First-principles data

## (301)-oriented HfRuTe4 surface (Pnma)
r²SCAN+rVV10 results
surface energy: 0.68 J/m²

## (100)-oriented Ta4Co3Au2 surface (I4/mcm)
r2SCAN results
surface energy: 2.21 J/m²

## Ag2Nb3AsS6 (Amm2), (100) surface
r2SCAN results
surface energy: 0.35 J/m²

## (001)-oriented U4Zr5C9 surface (I4/mmm)
PBEsol results
surface energy: 1.72 J/m²

## (101)-oriented TiMo2Au surface (P4_2/mmc)
r2SCAN results
surface energy: 2.46 J/m²

## (3-1-21)-oriented K7LiPb8O12 surface (R3)
r2SCAN results
remark: may be polar
surface energy: 0.49 J/m²

## (110)-oriented CuNi2Te2 surface (Pmm2), NM calculation
r2SCAN results
remark: perhaps lowered by a distortion
surface energy: 0.28 J/m²

## nickel orthovanadate (Ni3V2O8) (P4_332), (110) surface
r2SCAN results
surface energy: 1.21 J/m²

## B2 ScIr (Pm-3m), (211) surface
r2SCAN results
surface energy: 2.27 J/m²

## Zr3AsN3 (P-31m), (2-1-12) surface
r2SCAN results
surface energy: 1.06 J/m²

## (10-14)-oriented TlGe52Bi surface (R3m)
r2SCAN results
surface energy: 1.07 J/m²

## (101)-oriented Zr36Ni11BiN12 surface (Pmm2), NM calculation
r2SCAN results
surface energy: 1.67 J/m²

## (021)-oriented Hg3SeS2 surface (Cc)
r²SCAN+rVV10 results
surface energy: 0.46 J/m²

## (10-10)-oriented PdPt3Bi4 surface (P-3m1)
PBEsol results
surface energy: 0.75 J/m²

## Ca2SnGeTe4 (R-3m), (01-15) surface
r2SCAN results
remark: perhaps lowered by a distortion
surface energy: 0.29 J/m²

## Cu6GaGe (P-6m2), (30-31) surface
r2SCAN results
surface energy: 1.30 J/m²